Calculated properties

- ScLuY6O2 in Fm-3m: LAK mean atomic volume 24.8 Å³/atom
- Al9Sc2Zr in P-3m1: r2SCAN meta-GGA (remark: doubtful) mixing energy relative to ScAl3 and ZrAl3 in the Pm-3m structure -3.176 meV/atom
- LaIrCoO6 in P312: GGA-PBEsol lowest optical phonon frequency at Γ (imaginary shown as negative) 109.1 cm^-1
- ZnIrBa2N in P4/mmm, ε_[110] = +2%, uniaxial: HSE06 hybrid DFT density of states within about 0.2 eV of the Fermi energy 0.427 states/eV per atom, ΔE vs. the undeformed cell 1.057 meV/atom, uniaxial stress σ (positive in tension) 0.739 GPa
- LaRhTe in F-43m: rev-vdW-DF2 mean atomic volume 26.1 Å³/atom
- wurtzite InN in P6_3mc, uniaxial [11-20] strain of -2.4%, laterally clamped: PET-MAD-S 1.6 (machine-learned potential) lowest optical phonon frequency at Γ (imaginary shown as negative) 82.70 cm^-1
- Na2ThAs2 in P-3m1, +2.4% biaxial strain in the (11-20) plane: GGA-PBEsol (remark: without LO-TO splitting) highest phonon wavenumber at q = 0 (without LO–TO splitting) 189 cm^-1
- AlIn5N3P3 in P3m1, [0001]–[1-100] shear strain: +5.4%: WC density of states within about 0.4 eV of the Fermi energy 0.068 states/eV per atom, ΔE vs. the undeformed cell 5.115 meV/atom, shear component of the stress tensor 1.537 GPa
- SnAg5 in R32, +3.6% (10-10) biaxial strain, out-of-plane dimension fixed: PET-OMAD-S (machine-learned potential) (remark: without LO-TO splitting) highest phonon wavenumber at q = 0 (without LO–TO splitting) 130 cm^-1
- NbPtAl2 in P4/mmm, +0.75% uniaxial strain along [001]: HISS lowest optical phonon frequency at Γ (imaginary shown as negative) 97.70 cm^-1
- GaAlB2P4 in Amm2: r2SCAN meta-GGA harmonic average of the effective mass of holes over crystal directions 0.271 mₑ
- ordered Cd0.75Zn0.25Se in I-42m: optPBE-vdW (remark: without LO-TO splitting) highest phonon wavenumber at q = 0 (without LO–TO splitting) 191 cm^-1